With r2SCAN, we obtain for monoclinic V2Ni3Pd2 in C2/m a nearest neighbours (Ni–Ni) of 2.47 Å, a nearest neighbours (V–Ni) of 2.52 Å and a nearest neighbours (Ni–Pd) of 2.55 Å.
Calculations on Sr3LaMn4O10 in Pm with r2SCAN+U yield an elastic constant (C44) of 76.1 GPa, an elastic constant (C55) of 74.0 GPa, an elastic constant (C66) of 86.0 GPa, an elastic constant (C15) of 0.0 GPa, an elastic constant (C25) of 2.4 GPa and an elastic constant (C35) of -0.7 GPa.
Calculations on monoclinic C8H13F2N3O3S in P2_1 with r2SCAN+rVV10 yield an electron mass (at 2° from a) of 2.3 m_e and an electron mass (at 2° from the normal to the ab plane) of 48 m_e.
With r2SCAN, we obtain for tetragonal NaBiMoO4(SO4) in I-4 a mean Bader charge (Na) of 0.91 e, a mean Bader charge (Bi) of 2.18 e, a mean Bader charge (Mo) of 2.76 e, a mean Bader charge (S) of 4.05 e and a mean Bader charge (O) of -1.24 e.
Calculations on trigonal Pb2Bi2Te4S in P-3m1 with r2SCAN+rVV10 yield a gap slope with pressure of -140 meV/GPa, a theoretical gap slope with log volume of 4.71 eV, a theoretical least direct gap slope with log volume of 4.71 eV and a hydrostatic bulk modulus of 33.6 GPa.
Calculations on tetragonal BaIr2GaGe in P4/nmm with r2SCAN yield an absorption of a small sphere in water (400 to 700 nm) of 16 μm²/μm³ and an absorption of a small sphere in water (700 to 1350 nm) of 5.7 μm²/μm³.
Calculations on orthorhombic Na5PS4Cl2 in Amm2 with r2SCAN yield an energy above hull of 40 meV/atom, a cohesive energy of 3.29 eV/atom and a density of 2.00 g/cm³.
Calculations on triclinic DyPSeS3 in P-1 with r2SCAN+rVV10 shifted to the HSE06 gap yield a refractive index at long wavelengths of 2.35, an electronic permittivity of 5.53, a refractive index at 589 nm of 2.47, a birefringence at long wavelengths of 0.176, a birefringence at 589 nm of 0.212 and a Abbe number of 15.
With r2SCAN+rVV10, we obtain for AlSiS in R-3m a distance to the next valence band of 0.00 eV.
With r2SCAN+U, we obtain for CuMg31O32 in P4/mmm a nearest neighbours (Cu–O) of 2.03 Å and a nearest neighbours (Mg–O) of 2.05 Å.
Calculations on rhombohedral MgNiF6 in R-3m with r2SCAN+U+rVV10 yield an electron mass (in the ab plane) of 2.1 m_e and an electron mass (along c) of 1.8 m_e.
With r2SCAN+rVV10 shifted to the HSE06 gap, we obtain for Cs2AgBr7 in I4/mmm a refractive index at 589 nm (across c) of 1.20 and a refractive index at 589 nm (along c) of 2.37.
With r2SCAN, we obtain for Ca9Sn3O2 in P-3m1 a field gradient Vzz (O) of -0.015 ×10²¹ V/m², a field gradient's asymmetry (O) of 0.00, a quadrupole coupling size (O) of 0.0092 MHz and a highest NQR line (O) of 0.0028 MHz.
With r2SCAN+rVV10, we obtain for monoclinic Ba4RhI2Cl in P2/m a states at Fermi level with spin-orbit coupling of 0.62 per eV per atom.
With r2SCAN, we obtain for Ag3PaF8 in I4/mmm an electron density of states mass of 34 m_e, an effective density of conduction states at 300 K of 4.9e+21 per cm³, a distance to the next conduction band of 0.00 eV, a hole mass of 12 m_e, a hole density of states mass of 11 m_e and an effective density of valence states at 300 K of 8.8e+20 per cm³.
With r2SCAN, we obtain for monoclinic Ag5Al in Cm a reflectance (450 nm) of 72 %, a reflectance (550 nm) of 83 %, a reflectance (633 nm) of 84 % and a reflectance (650 nm) of 84 %.
Calculations on trigonal SrFeIO6 in P312 with r2SCAN yield an electron mass (in the ab plane) of 2.3 m_e and an electron mass (along c) of 11 m_e.
With r2SCAN+rVV10, we obtain for orthorhombic AgGeO3 in Pmma a net moment of 0.00 μB per atom.
Calculations on trigonal Ra3Fe2CmO9 in P-3m1 with r2SCAN+U yield an energy above hull of 35 meV/atom, a density of 9.12 g/cm³, a net moment of 0.00 μB per formula unit and a formation energy with spin-orbit coupling of -2.445 eV/atom.
With r2SCAN, we obtain for rhombohedral Ca2LaNbO6 in R3 a r2SCAN gap without the coupling of 4.24 eV.
Calculations on cubic Cs2PuCl6 in Fm-3m with HSE06 yield a theoretical least direct gap of 3.20 eV.
With r2SCAN+rVV10, we obtain for monoclinic K2Ce2MnSe6 in C2/m a hole mass (at 12° from [10−1]) of 8.1 m_e, a hole mass (along b) of 9.8 m_e and a hole mass (at 5° from [101]) of 34 m_e.
Calculations on tetragonal Rb2KAgO in P4/mmm with r2SCAN with spin–orbit coupling yield a valence spin splitting of 0.00 meV, a valence spin splitting coefficient α of 0.00 eV Å, a conduction spin splitting of 0.00 meV and a conduction spin splitting coefficient α of 0.00 eV Å.
With r2SCAN, we obtain for monoclinic Na2Pt(SeO3)2 in C2/m an electron density of states mass of 2.5 m_e, an effective density of conduction states at 300 K of 9.8e+19 per cm³, a distance to the next conduction band of 1.19 eV, a hole mass of 7.3 m_e, a hole density of states mass of 17 m_e and an effective density of valence states at 300 K of 1.7e+21 per cm³.
With r2SCAN, we obtain for tetragonal VNiSb in P4/nmm a states at Fermi level with spin-orbit coupling of 0.51 per eV per atom.
With r2SCAN, we obtain for tetragonal Ca2MgAg3Ga4 in P-4m2 a states at the Fermi level per eV per atom of its element (Ca 3d) of 0.41, a states at the Fermi level per eV per atom of its element (Ag 4d) of 0.075, a states at the Fermi level per eV per atom of its element (Ga 4s) of 0.051 and a states at the Fermi level per eV per atom of its element (Ga 4p) of 0.71.
With r2SCAN+rVV10, we obtain for orthorhombic SrGaAs in Pnma an elastic constant (C11) of 76.1 GPa, an elastic constant (C12) of 25.4 GPa, an elastic constant (C13) of 29.5 GPa, an elastic constant (C22) of 90.4 GPa, an elastic constant (C23) of 32.9 GPa and an elastic constant (C33) of 83.7 GPa.
Calculations on tetragonal CsTl2MnBr5 in I4/mcm with r2SCAN+U+rVV10 yield an energy above hull of 23 meV/atom, a density of 5.51 g/cm³ and a formation energy with spin-orbit coupling of -1.273 eV/atom.
Calculations on In7IrVO8 in F-43m with r2SCAN yield a largest spin moment within a sphere of 0.73 μB.
Calculations on tetragonal TiPd6Ag in P4/mmm with r2SCAN yield a width of hyperbolic range of 0.00 eV and a mean interband ε2 from 800 to 2500 nm of 40.
Calculations on SrCu10In in Pmmm with r2SCAN yield a resistivity times mean free path along worst axis of 14.7 ×10⁻¹⁶ Ω m².
Calculations on orthorhombic TaNiRhIr in Pmmm with r2SCAN yield an elastic constant (C11) of 437 GPa, an elastic constant (C12) of 210 GPa, an elastic constant (C13) of 237 GPa, an elastic constant (C22) of 419 GPa, an elastic constant (C23) of 188 GPa and an elastic constant (C33) of 438 GPa.